Calculated properties

Q: What does r2SCAN give for mode I cleavage on (111) in cubic MgAl2O4 (Fd-3m) (spinel structure, cut between atomic planes 0.58 Å apart, with Mg outermost on one side and Al on the other) (remark: may depend on the slab's thickness)?
A: The ideal work of separation (rigid, fully separated) is 6.989 J m⁻².

Q: What does r2SCAN give for mode I cleavage on (100) in orthorhombic PtSi (Pnma) (MnP-type structure, axes b < a < c, cut between atomic planes 0.81 Å apart, with Si outermost on both sides) (remark: in r2SCAN the structure is unstable, or nearly so, even before it's strained)?
A: The rigid-body separation energy E_sep at a crack opening of 0.15 Å is 0.120 J m⁻², the rigid-body separation energy E_sep at a crack opening of 0.3 Å is 0.414 J m⁻², the rigid-body separation energy E_sep at a crack opening of 0.45 Å is 0.794 J m⁻², the rigid-body separation energy E_sep at a crack opening of 0.55 Å is 1.065 J m⁻², the rigid-body separation energy E_sep at a crack opening of 0.6 Å is 1.201 J m⁻² and the rigid-body separation energy E_sep at a crack opening of 0.8 Å is 1.725 J m⁻².

Task: estimate the r2SCAN result for cleavage on the (111) plane of NiGa (Pm-3m) (cut between atomic planes 0.83 Å apart, with Ga outermost on one side and Ni on the other).
Answer: rigid-body separation energy E_sep at a crack opening of 0.15 Å 0.105 J m⁻², rigid-body separation energy E_sep at a crack opening of 0.3 Å 0.339 J m⁻², rigid-body separation energy E_sep at a crack opening of 0.45 Å 0.632 J m⁻², rigid-body separation energy E_sep at a crack opening of 0.55 Å 0.840 J m⁻², rigid-body separation energy E_sep at a crack opening of 0.6 Å 0.946 J m⁻² and rigid-body separation energy E_sep at a crack opening of 0.8 Å 1.361 J m⁻²

Q: What does r2SCAN give for mode I cleavage on (110) in cubic BaSnO3 (Pm-3m) (cubic perovskite structure, a cut that shares one atomic plane's atoms between the two sides, with O outermost on both sides) (remark: this cut was chosen for its relaxed work, and a flat one may break fewer bonds)?
A: The rigid-body separation energy E_sep at a crack opening of 1.05 Å is 2.216 J m⁻², the rigid-body separation energy E_sep at a crack opening of 1.4 Å is 2.812 J m⁻², the rigid-body separation energy E_sep at a crack opening of 1.9 Å is 3.362 J m⁻², the rigid-body separation energy E_sep at a crack opening of 2.6 Å is 3.746 J m⁻², the rigid-body separation energy E_sep at a crack opening of 3.6 Å is 3.940 J m⁻² and the ideal work of separation (rigid, fully separated) is 4.018 J m⁻².

Q: What does r2SCAN give for (10-10) cleavage with Ca replacing Al atoms at the fracture plane in hexagonal AlN (P63mc) (wurtzite structure, 1.62 Ca per nm² or 1 per 4 primitive cells of the plane, neutral cell, cut between atomic planes 1.79 Å apart, with Al and N outermost on both sides)?
A: The ideal work of separation (rigid, fully separated) is 5.404 J m⁻².

Q: What does r2SCAN give for mode I cleavage on (100) in tetragonal ZrAl3 (I4/mmm) (D023 structure, cut between atomic planes 2.00 Å apart, with Zr and Al outermost on both sides)?
A: The rigid-body separation energy E_sep at a crack opening of 1.05 Å is 2.127 J m⁻², the rigid-body separation energy E_sep at a crack opening of 1.4 Å is 2.772 J m⁻², the rigid-body separation energy E_sep at a crack opening of 1.9 Å is 3.251 J m⁻², the rigid-body separation energy E_sep at a crack opening of 2.6 Å is 3.476 J m⁻², the rigid-body separation energy E_sep at a crack opening of 3.6 Å is 3.574 J m⁻² and the ideal work of separation (rigid, fully separated) is 3.632 J m⁻².